Computed values

We ran HISS on a Se_{Si}-Au_{Si} pair in diamond cubic Si (total magnetization (μB): 1 for q = 0, 0 for q = -1) and found that its generalised configuration coordinate offset ΔQ between the 0 and -1 charge states is 2.19 amu^½ Å and its largest atomic displacement between the 0 and -1 charge states is 0.11 Å.
When a Hᵢ-Ca_{Hf} pair in monoclinic HfO₂ (total magnetization (μB): 1 for q = 0, 0 for q = -1) is calculated with HISS (remark: one charge is never the lowest (negative U)), the generalised configuration coordinate offset ΔQ between the 0 and -1 charge states is 3.74 amu^½ Å and the largest atomic displacement between the 0 and -1 charge states is 0.24 Å.
When a F_{O} center in tetragonal ZrSiO₄ (I4₁/amd, tetragonal) (total magnetization (μB): 0 for q = +1, 1 for q = 0) is calculated with HISS (remark: one charge is never the lowest (negative U)), the generalised configuration coordinate offset ΔQ between the +1 and 0 charge states is 1.76 amu^½ Å and the largest atomic displacement between the +1 and 0 charge states is 0.22 Å.
We ran r2SCAN on a Ta_{Al} center in α-Al₂O₃ (net magnetization 1 μB (q = -3), 0 μB (q = -4), metastable geometry for q = -3) (remark: one charge is never the lowest (negative U); an unsure charge correction) and found that its generalised configuration coordinate offset ΔQ between the -3 and -4 charge states is 2.09 amu^½ Å and its largest atomic displacement between the -3 and -4 charge states is 0.26 Å.
We ran HISS on an Oᵢ-Si_{C} pair in 4H-SiC (P6₃mc, hexagonal) (C_k site, net magnetic moment 1 μB when the charge is +3 and 0 μB when it is +2) (remark: one charge is never the lowest (negative U)) and found that its generalised configuration coordinate offset ΔQ between the +3 and +2 charge states is 1.38 amu^½ Å and its largest atomic displacement between the +3 and +2 charge states is 0.18 Å.
When Zn on Hf's site near the interface of amorphous HfO2 on amorphous InGaZnO4 (2.6 Å into the amorphous HfO2 from interface 2, at a site bonded to 6 O) is calculated with HSE06 (remark: one site in one model; the glass itself may hold the carrier; includes a wider rearrangement of the stack; involves a charge at which the stack's own anions bond to each other; not converged with the cell's size; this method missed its lab check; includes rebonding), the mass-weighted structural difference between the equilibrium geometries in charge states +2 and +1 is 9.2 amu^½ Å.
We ran HSE06 on a Ca_{Sn} center in rutile SnO₂ (P4₂/mnm, tetragonal) (net magnetization 2 μB (q = +2), 3 μB (q = +1), metastable geometry for q = +2) (remark: may be a broken-symmetry spin state; the spin is unsure; one charge would lose its carrier to a band) and found that its generalised configuration coordinate offset ΔQ between the +2 and +1 charge states is 3.06 amu^½ Å and its largest atomic displacement between the +2 and +1 charge states is 0.15 Å.
When a N_{O} center in ZrHfO₄ (Pc, monoclinic) (O site, 2 Hf + 1 Zr neighbours at a mean 2.11 Å, net moment 1 μB at charge 0 and 0 μB at charge -1, metastable form at charge -1) is calculated with r2SCAN (remark: one charge is never the lowest (negative U)), the generalised configuration coordinate offset ΔQ between the 0 and -1 charge states is 2.69 amu^½ Å and the largest atomic displacement between the 0 and -1 charge states is 0.12 Å.